Computed values

compound; symmetry; method; result
tetragonal TaWIr6; #123; r²SCAN; "states at the Fermi level per eV per atom of its element (Ta 5d) 0.26; states at the Fermi level per eV per atom of its element (W 5d) 0.42; states at the Fermi level per eV per atom of its element (Ir 5d) 0.36"
LaMg2Au2Sn2; R-3m; r²SCAN; "states at the Fermi level per eV per atom of its element (La 5d) 0.68; states at the Fermi level per eV per atom of its element (La 4f) 0.11; states at the Fermi level per eV per atom of its element (Au 5d) 0.046; states at the Fermi level per eV per atom of its element (Sn 5s) 0.020; states at the Fermi level per eV per atom of its element (Sn 5p) 0.30"
Hf3Se; I-4; r²SCAN; "states at the Fermi level per eV per atom of its element (Hf 5d) 0.69; states at the Fermi level per eV per atom of its element (Se 4p) 0.079"
monoclinic Nb6CP2; #12; r²SCAN; "states at the Fermi level per eV per atom of its element (Nb 4d) 0.54; states at the Fermi level per eV per atom of its element (C 2p) 0.075; states at the Fermi level per eV per atom of its element (P 3p) 0.080"
tetragonal La2Ir4Ga3Ge; #115; r²SCAN; states at the Fermi level per eV per atom of its element (Ge 4p) 0.66
tetragonal Zr2Cu2Au; #127; r²SCAN; "states at the Fermi level per eV per atom of its element (Zr 4d) 1.50; states at the Fermi level per eV per atom of its element (Cu 3d) 0.17; states at the Fermi level per eV per atom of its element (Au 5d) 0.12"
Zr3Nb; Cmcm; r²SCAN; "states at the Fermi level per eV per atom of its element (Zr 4d) 0.88; states at the Fermi level per eV per atom of its element (Nb 4d) 1.19"
hexagonal Hf6CuIn2; #189; r²SCAN; "states at the Fermi level per eV per atom of its element (Hf 5d) 0.88; states at the Fermi level per eV per atom of its element (Cu 3d) 0.14; states at the Fermi level per eV per atom of its element (In 5s) 0.015; states at the Fermi level per eV per atom of its element (In 5p) 0.18"
LaRhCu2; Pmmn; r²SCAN; "states at the Fermi level per eV per atom of its element (La 5d) 0.62; states at the Fermi level per eV per atom of its element (La 4f) 0.065; states at the Fermi level per eV per atom of its element (Rh 4d) 0.29; states at the Fermi level per eV per atom of its element (Cu 3d) 0.091"
hexagonal YRh3Cu2; #191; r²SCAN; "states at the Fermi level per eV per atom of its element (Y 4d) 0.20; states at the Fermi level per eV per atom of its element (Rh 4d) 1.27; states at the Fermi level per eV per atom of its element (Cu 3d) 0.32"
trigonal CaZn2BiSb; #156; r²SCAN+rVV10; "states at the Fermi level per eV per atom of its element (Ca 3d) 0.004; states at the Fermi level per eV per atom of its element (Zn 3d) 0.001; states at the Fermi level per eV per atom of its element (Bi 6s) 0.002; states at the Fermi level per eV per atom of its element (Bi 6p) 0.054; states at the Fermi level per eV per atom of its element (Sb 5s) 0.002; states at the Fermi level per eV per atom of its element (Sb 5p) 0.032"
HfRuP; P-62m; r²SCAN; "states at the Fermi level per eV per atom of its element (Hf 5d) 0.86; states at the Fermi level per eV per atom of its element (Ru 4d) 0.87; states at the Fermi level per eV per atom of its element (P 3p) 0.20"
Sr4NiRh2C5; C2/m; r²SCAN; "states at the Fermi level per eV per atom of its element (Sr 4d) 0.24; states at the Fermi level per eV per atom of its element (Ni 3d) 0.75; states at the Fermi level per eV per atom of its element (Rh 4d) 0.57; states at the Fermi level per eV per atom of its element (C 2p) 0.26"
hexagonal BaRh6Bi4; #187; r²SCAN; "states at the Fermi level per eV per atom of its element (Ba 5d) 0.26; states at the Fermi level per eV per atom of its element (Rh 4d) 0.64; states at the Fermi level per eV per atom of its element (Bi 6s) 0.021; states at the Fermi level per eV per atom of its element (Bi 6p) 0.28"
orthorhombic Y3PdO; #63; r²SCAN; "states at the Fermi level per eV per atom of its element (Y 4d) 0.96; states at the Fermi level per eV per atom of its element (Pd 4d) 0.20; states at the Fermi level per eV per atom of its element (O 2p) 0.035"
cubic Ti2CrCo; #225; r²SCAN; "states at the Fermi level per eV per atom of its element (Ti 3d) 0.93; states at the Fermi level per eV per atom of its element (Cr 3d) 1.01; states at the Fermi level per eV per atom of its element (Co 3d) 0.55"
orthorhombic Sc6FeCo5; #71; r²SCAN; "states at the Fermi level per eV per atom of its element (Sc 3d) 0.25; states at the Fermi level per eV per atom of its element (Fe 3d) 0.31; states at the Fermi level per eV per atom of its element (Co 3d) 0.13"
monoclinic Y6AgTe5; #12; r²SCAN+rVV10; "states at the Fermi level per eV per atom of its element (Ag 4d) 0.055; states at the Fermi level per eV per atom of its element (Y 4d) 0.56; states at the Fermi level per eV per atom of its element (Te 5s) 0.004; states at the Fermi level per eV per atom of its element (Te 5p) 0.069"
tetragonal Ir5In7; #107; r²SCAN; "states at the Fermi level per eV per atom of its element (Ir 5d) 0.87; states at the Fermi level per eV per atom of its element (In 5s) 0.074; states at the Fermi level per eV per atom of its element (In 5p) 0.32"
tetragonal NdSe2; #129; r²SCAN; "states at the Fermi level per eV per atom of its element (Nd 5d) 0.048; states at the Fermi level per eV per atom of its element (Se 4p) 0.18"
Sc5Mg2Rh2Ag; P4/mbm; r²SCAN; "states at the Fermi level per eV per atom of its element (Sc 3d) 1.02; states at the Fermi level per eV per atom of its element (Rh 4d) 0.23; states at the Fermi level per eV per atom of its element (Ag 4d) 0.058"
orthorhombic Sr2YGeSe5; #36; r²SCAN+rVV10; "states at the Fermi level per eV per atom of its element (Sr 4d) 0.008; states at the Fermi level per eV per atom of its element (Y 4d) 0.024; states at the Fermi level per eV per atom of its element (Ge 4s) 0.11; states at the Fermi level per eV per atom of its element (Ge 4p) 0.041; states at the Fermi level per eV per atom of its element (Se 4p) 0.035"
Y4Co3Ni; Pmm2; r²SCAN; "states at the Fermi level per eV per atom of its element (Y 4d) 0.38; states at the Fermi level per eV per atom of its element (Co 3d) 0.34; states at the Fermi level per eV per atom of its element (Ni 3d) 0.27"
orthorhombic Mg3Cu4Ge4; #71; r²SCAN; "states at the Fermi level per eV per atom of its element (Cu 3d) 0.13; states at the Fermi level per eV per atom of its element (Ge 4s) 0.036; states at the Fermi level per eV per atom of its element (Ge 4p) 0.50"
tetragonal Sr2Ag7In; #115; r²SCAN; "states at the Fermi level per eV per atom of its element (Sr 4d) 0.46; states at the Fermi level per eV per atom of its element (Ag 4d) 0.040; states at the Fermi level per eV per atom of its element (In 5s) 0.076; states at the Fermi level per eV per atom of its element (In 5p) 0.75"
orthorhombic FeSe2; #64; r²SCAN+rVV10; "states at the Fermi level per eV per atom of its element (Fe 3d) 1.04; states at the Fermi level per eV per atom of its element (Se 4p) 0.37"
Fe5Ge; P-3m1; r²SCAN; "states at the Fermi level per eV per atom of its element (Fe 3d) 0.59; states at the Fermi level per eV per atom of its element (Ge 4s) 0.036; states at the Fermi level per eV per atom of its element (Ge 4p) 0.23"
Sc2Tl; P63/mmc; r²SCAN; "states at the Fermi level per eV per atom of its element (Sc 3d) 0.56; states at the Fermi level per eV per atom of its element (Tl 6s) 0.002; states at the Fermi level per eV per atom of its element (Tl 6p) 0.079"
tetragonal NbV2Mo3; #123; r²SCAN; "states at the Fermi level per eV per atom of its element (Nb 4d) 0.41; states at the Fermi level per eV per atom of its element (V 3d) 0.60; states at the Fermi level per eV per atom of its element (Mo 4d) 0.50"
BaNi3Au2; P6/mmm; r²SCAN; "states at the Fermi level per eV per atom of its element (Ba 5d) 0.15; states at the Fermi level per eV per atom of its element (Ni 3d) 1.07; states at the Fermi level per eV per atom of its element (Au 5d) 0.10"
Y4BBr6; Pbam; r²SCAN+rVV10; "states at the Fermi level per eV per atom of its element (Y 4d) 0.70; states at the Fermi level per eV per atom of its element (B 2p) 0.064; states at the Fermi level per eV per atom of its element (Br 4p) 0.031"
orthorhombic AlCrO4; #65; r²SCAN+U; "states at the Fermi level per eV per atom of its element (Al 3p) 0.030; states at the Fermi level per eV per atom of its element (Cr 3d) 0.58; states at the Fermi level per eV per atom of its element (O 2p) 0.12"